Calculated properties

DFT (r2SCAN) gives Co₃Zn [R3̄m] an elastic constant C12 of 121.1 GPa, an elastic constant C13 of 92.65 GPa, an elastic constant C33 of 337.1 GPa, an elastic constant C44 of 62.51 GPa, a largest spin moment on one atom of 1.892 μB and a Poisson's ratio (Hill average) of 0.306.
DFT (PBEsol) gives NbVFe₂ [P4/mmm] an elastic constant C12 of 131.8 GPa, an elastic constant C13 of 179.1 GPa, an elastic constant C33 of 387.4 GPa, an elastic constant C44 of 85.88 GPa, a largest spin moment on one atom of 0.204 μB and a Poisson's ratio (Hill average) of 0.339.
DFT (r2SCAN) gives FeRh₂Ge [I4/mmm] an elastic constant C12 of 198.6 GPa, an elastic constant C13 of 176.5 GPa, an elastic constant C33 of 312.9 GPa, an elastic constant C44 of 89.72 GPa, a largest spin moment on one atom of 3.352 μB and a Poisson's ratio (Hill average) of 0.339.
DFT (PBEsol) predicts that Co₂AgCu [R3m] has an elastic constant C12 of 133.9 GPa, an elastic constant C13 of 100.7 GPa, an elastic constant C33 of 288.2 GPa, an elastic constant C44 of 49.66 GPa, a largest spin moment on one atom of 1.697 μB and a Poisson's ratio (Hill average) of 0.328.
DFT (r2SCAN) predicts that FePd2Au [P4/mmm] (remark: doubtful: it relaxed to a cell whose proportions differ from the given one's by over 8%) has an elastic constant C12 of 127.8 GPa, an elastic constant C13 of 158.2 GPa, an elastic constant C33 of 195.2 GPa, an elastic constant C44 of 75.56 GPa, a largest spin moment on one atom of 3.463 μB and a Poisson's ratio (Hill average) of 0.375.
DFT (r2SCAN) predicts that MgNiN [P4/mmm] has an elastic constant C12 of 74.21 GPa, an elastic constant C13 of 64.83 GPa, an elastic constant C33 of 545.5 GPa, an elastic constant C44 of 51.98 GPa, a largest spin moment on one atom of 0.639 μB and a Poisson's ratio (Hill average) of 0.271.
DFT (PBEsol) predicts that CoPt₂Ni [R3̄m] has an elastic constant C12 of 180.0 GPa, an elastic constant C13 of 150.4 GPa, an elastic constant C33 of 434.2 GPa, an elastic constant C44 of 97.86 GPa, a largest spin moment on one atom of 1.919 μB and a Poisson's ratio (Hill average) of 0.301.
DFT (PBEsol) predicts that WMnNi2 [I4/mmm] has an elastic constant C12 of 230.2 GPa, an elastic constant C13 of 203.7 GPa, an elastic constant C33 of 386.9 GPa, an elastic constant C44 of 166.5 GPa, a largest spin moment on one atom of 1.849 μB and a Poisson's ratio (Hill average) of 0.308.
DFT (PBEsol) gives MnPdGa₂ [P4/mmm] an elastic constant C12 of 66.46 GPa, an elastic constant C13 of 132.3 GPa, an elastic constant C33 of 197.6 GPa, an elastic constant C44 of 69.99 GPa, a largest spin moment on one atom of 2.236 μB and a Poisson's ratio (Hill average) of 0.327.
DFT (PBEsol) gives ScHfCo₂ [P4/mmm] an elastic constant C12 of 91.77 GPa, an elastic constant C13 of 84.37 GPa, an elastic constant C33 of 238.7 GPa, an elastic constant C44 of 61.43 GPa, a largest spin moment on one atom of 0.722 μB and a Poisson's ratio (Hill average) of 0.289.
DFT (PBEsol) predicts that CrFeCo₂ [I4̄m2] (remark: doubtful) has an elastic constant C12 of 173.8 GPa, an elastic constant C13 of 140.8 GPa, an elastic constant C33 of 289.3 GPa, an elastic constant C44 of 186.6 GPa, a largest spin moment on one atom of 1.832 μB and a Poisson's ratio (Hill average) of 0.228.
DFT (PBEsol) predicts that MnFe2Ni [P-6m2] (remark: doubtful) has an elastic constant C12 of 191.4 GPa, an elastic constant C13 of 125.9 GPa, an elastic constant C33 of 469.4 GPa, an elastic constant C44 of 122.3 GPa, a largest spin moment on one atom of 0.749 μB and a Poisson's ratio (Hill average) of 0.267.